At the ωB97M(2) with measured sublimation enthalpies level, the deposition of solid Mo from MoF₅ vapor and 5/3 equiv of gaseous (CH₃)₂NNH₂ with 5/3 CH₃NCH₂, 5/6 N₂ and 5 HF as gas-phase byproducts (remark: the same calculation in ωB97M-V missed its lab check) shows a reaction enthalpy at 298 K of -0.32 eV.

According to ωB97M-V with measured sublimation enthalpies, the formation of solid ruthenium from Ru(CH$_{2}$CHCHCH$_{2}$)(CO)$_{3}$(g) and 3/4 CH$_{3}$CH(CH$_{3}$)OH(g) with evolution of 3/4 CH$_{3}$C(CH$_{2}$)OH(g), 1/4 CH$_{2}$CHCHCH$_{2}$(g) and 3 CH$_{2}$CO(g) (remark: this method missed its lab check) has a reaction enthalpy at 298 K of 2.91 eV.

At the CCSD(T) with measured sublimation enthalpies level, the reaction Ir(EtCp)(cod)(g) + 9/4 (CH3)3CNH2(g) → Ir(s) + 87/8 C2H4(g) + 9/4 HCN(g) (cod: 1,5-cyclooctadiene) shows a reaction enthalpy at 298 K of 10.36 eV.

At the ωB97M-V with measured sublimation enthalpies level, the reaction Rh(acac)(cod)(g) + 3/4 CH3OH(g) → Rh(s) + CH2CO(g) + 5 C2H4(g) + 7/4 CO(g) (acac: acetylacetonate, cod: 1,5-cyclooctadiene) (remark: this method missed its lab check) shows a reaction enthalpy at 298 K of 4.33 eV.